Simulation summary

Li9BiSb2 (Immm) by DFT (PBEsol) -> longitudinal speed of sound in a polycrystal 4.073 km/s, transverse speed of sound in a polycrystal 2.538 km/s, elastic Debye temperature 320.8 K